Computed values

With DFT-PBEsol, we obtain for Ge4 Ni1 Ru1 (R-3m) (+2% uniaxial deformation along [11-20], cell otherwise fixed) a mean nearest-neighbour (NN) spacing of 2.479 Å, a min. Ni–1NN distance of 2.461 Å and a first-shell Ni bond distance (max.) of 2.507 Å.

With DFT-PBEsol, we obtain for B20 MnSi (+1.6% uniaxial deformation along [111], cell otherwise fixed) a mean nearest-neighbour (NN) spacing of 2.270 Å, a min. Si–1NN distance of 2.264 Å and a first-shell Si bond distance (max.) of 2.805 Å.

Calculations on Ge1 N4 Si2 (Pm) (under +1.12% shear between [001] and [010]) with DFT-PBEsol yield a mean nearest-neighbour (NN) spacing of 1.749 Å, a min. Si–1NN distance of 1.724 Å and a first-shell Si bond distance (max.) of 1.765 Å.

With DFT (r2SCAN), we obtain for Mg1 Ti1 (R-3m) (cell parameters taken from MgHf) a mean nearest-neighbour (NN) spacing of 3.054 Å and a mean bond length between the Ti site and its 12 nearest neighbours of 3.139 Å.

With DFT-PBE, we obtain for goethite (HFeO2) (Pnma) (+1.5% biaxial strain in the (001) plane, other dimensions held) (remark: not the ground state) a mean nearest-neighbour (NN) spacing of 1.428 Å, a min. O–1NN distance of 1.003 Å and a first-shell O bond distance (max.) of 1.993 Å.

Calculations on Sr2ZrSnO6 (Pmm2) (on the lattice of Ca2ZrSnO6) with DFT-PBEsol yield a mean nearest-neighbour (NN) spacing of 2.147 Å and a mean bond length between the Sr site and its 4 nearest neighbours of 2.724 Å.

With rev-vdW-DF2, we obtain for Bi1 Ge2 S5 Sc1 (P3m1) (cell parameters taken from Ge2BiGaS5) a mean nearest-neighbour (NN) spacing of 2.629 Å and a mean bond length between the Sc site and its 6 nearest neighbours of 2.613 Å.

Calculations on a two-dimensional structure of Re1 S3 Se1 W1 with DFT (r2SCAN) yield a mean nearest-neighbour (NN) spacing of 2.409 Å, a z_max − z_min of the atomic positions of 3.228 Å, a unit cell dimension a of 3.314 Å, a unit-cell parameter b of 5.537 Å and a mean bond length between the Re site and its 6 nearest neighbours of 2.413 Å.